First-principles data

Calculations on TlSmSe2 (R-3m) with r2SCAN+rVV10 yield an enthalpy of formation of -1.60 eV per atom.

With r2SCAN+rVV10, we obtain for orthorhombic Sr3CaSe4 (Cmmm) an enthalpy of formation of -2.36 eV per atom.

With r2SCAN+U, we obtain for orthorhombic FeAlF5 (Immm) an enthalpy of formation of -3.29 eV per atom.

Calculations on CuScTiS4 (Imma) with r²SCAN yield an enthalpy of formation of -1.52 eV per atom.

Calculations on monoclinic Ba2CeSbO6 (C2/m) with r2SCAN+U yield an enthalpy of formation of -2.97 eV per atom.

With r2SCAN+rVV10, we obtain for trigonal CsAu3S2 (P-3m1) an enthalpy of formation of -0.52 eV per atom.

Calculations on SrSF (Cmce) with r²SCAN yield an enthalpy of formation of -2.93 eV per atom.

With r²SCAN, we obtain for orthorhombic Ti4N3 (Cmmm) an enthalpy of formation of -1.75 eV per atom.

With r2SCAN+rVV10, we obtain for trigonal WMo2Te2Se4 (P3m1) an enthalpy of formation of -0.52 eV per atom.

With r²SCAN, we obtain for tetragonal CaCuSF (P4/nmm) an enthalpy of formation of -2.29 eV per atom.

With r2SCAN+U, we obtain for triclinic Fe15O16 (P1) an enthalpy of formation of -1.43 eV per atom.

With r2SCAN+rVV10, we obtain for MgBeTe2 (Pmn21) an enthalpy of formation of -0.70 eV per atom.

With r²SCAN, we obtain for monoclinic Sr4Ru4O11 (Pm) an enthalpy of formation of -1.95 eV per atom.

Calculations on LaGeSbO6 (P312) with r²SCAN yield an enthalpy of formation of -2.36 eV per atom.

With r2SCAN+U, we obtain for MgCoTeO6 (P-31c) an enthalpy of formation of -1.54 eV per atom.

With r2SCAN+rVV10, we obtain for orthorhombic FeNbTe2 (Pmna) an enthalpy of formation of -0.35 eV per atom.

Calculations on monoclinic SrCaN2 (C2/m) with r²SCAN yield an enthalpy of formation of -0.78 eV per atom.

Calculations on tetragonal ZnGaAlSe4 (I-4) with r²SCAN yield an enthalpy of formation of -0.88 eV per atom.

Calculations on monoclinic CaGeO3 (C2/c) with r²SCAN yield an enthalpy of formation of -2.52 eV per atom. Measurements on CaGeO3 (triclinic, P-1) find a formation enthalpy of -1285.3 kJ/mol (298 K).

With r2SCAN+rVV10, we obtain for monoclinic Hg2Ge2As3P (C2) an enthalpy of formation of 0.01 eV per atom.

With r²SCAN, we obtain for trigonal W2C (P-31m) an enthalpy of formation of 0.01 eV per atom. Experimentally, W2C (phase not stated) has a formation enthalpy of -26.359 kJ/mol (298 K).

Calculations on tetragonal EuFe2As2 (I4/mmm) with r²SCAN yield an enthalpy of formation of -0.65 eV per atom.

With r2SCAN+rVV10, we obtain for 2H-WS2 an enthalpy of formation of -0.91 eV per atom. In the lab, it shows a formation enthalpy of -259.4 kJ/mol (hexagonal, 298 K).

With r²SCAN, we obtain for Th2N2S (P-3m1) an enthalpy of formation of -2.27 eV per atom.